{"formula": "ferroelectric LiNbO3", "sg": "R3c", "case": "(11-20) surface, 5.2 Å film", "xc": "MACE-MPA-0 (machine-learned potential)", "surface energy per unit area [J m-2]": 0.80}
{"formula": "TiNiSi", "sg": "P4/nmm", "case": "(001) surface, 12.4 Å film", "xc": "DFT (PBEsol)", "remark": "doubtful: it includes the strain energy of another functional's geometry", "surface energy per unit area [J m-2]": 1.97}
{"formula": "Mn3Al(110) surface", "sg": "Fm-3m", "case": "8.1 Å film", "xc": "DFT (PBE)", "remark": "not the ground state; doubtful", "vacuum work function [eV]": 4.83}
{"formula": "WMoS2Se2", "sg": "Cm", "case": "neutral tungsten-site vacancy, 36-atom cell", "xc": "r²SCAN+D3(BJ)", "avg. 1NN radial relaxation around the defect (+ outward, − inward) [angstrom]": 0.014, "greatest distance moved by any host atom [angstrom]": 0.135}
{"formula": "CdCl2", "case": "neutral cadmium-site vacancy in a sheet, 36-atom cell", "xc": "DFT (PBEsol)", "net μ_spin per cell [μ_B]": 2, "largest on-site spin moment [μ_B]": 0.151}
{"formula": "Mg2SSe(110) surface", "sg": "P4/mmm", "case": "8.0 Å film", "xc": "DFT (r2SCAN)", "surface energy per unit area [J m-2]": 0.43}
{"formula": "rhombohedral BiAlO3", "sg": "R3c", "case": "mercury at the aluminum position, 1 in 8", "xc": "DFT (PBEsol)", "substitution energy [eV]": 9.37}
{"formula": "L21 FeCo2Ge", "case": "manganese at the cobalt position, 1 in 16", "xc": "DFT (PBE)", "mean density of states in a window of roughly ±0.4 eV centred on EF [states/eV per atom]": 0.662, "spin polarization around the Fermi energy [%]": -32.30, "net μ_spin per cell [μ_B]": 44.42, "largest on-site spin moment [μ_B]": 2.866}
{"formula": "ZrGe3Si2N8", "sg": "R-3m", "case": "neutral Si vacancy, 28-atom cell", "xc": "DFT (r2SCAN)", "remark": "doubtful: the moment doesn't fit the electron count, so bands are partly filled on this k-mesh", "computed max. energy gap near EF [eV]": 0.725, "computed E_gap (HOMO-LUMO) [eV]": 0.000}
{"formula": "PtPdSi2", "sg": "Pmn2_1", "xc": "DFT (PBEsol)", "mean density of states in a window of roughly ±0.4 eV centred on EF [states/eV per atom]": 0.254}
{"formula": "AlSb", "sg": "R-3m", "measured": "AlSb (F-43m): formation enthalpy = -50.2 kJ/mol", "xc": "PBE+D3(BJ)", "ΔEf [eV/atom]": 0.19}
{"formula": "Ga2AlAsSb2", "sg": "Imm2", "xc": "PET-OMat-S+D3(BJ) (machine-learned potential)", "volume per atom [Å³ per atom]": 26.8}